Calculated properties

Crystal, System, Theory, Remark, Quadrupole coupling C_Q of ¹⁷O [MHz]
a-InGaZnO₄ obtained at a quenching rate of 270 K ps⁻¹, "O atom (bonded to 2 Ga and 2 Zn; 3.60 Å from the defect) at an O vacancy holding one H (charge -1; as H on metal; the missing O was bonded to 1 In, 1 Ga and 2 Zn; nearest metals Zn at 1.8 Å, In at 2.0 Å, Ga at 2.2 Å, Zn at 2.3 Å and In at 3.4 Å)", LAK on r2SCAN geometries, "such values missed their lab check; a learned potential made the glass; it may ionize in a larger cell; metals trap two of the electrons, and in HSE06 such forms are almost never as stable as charge +1; includes a lasting rearrangement of the glass", 4.18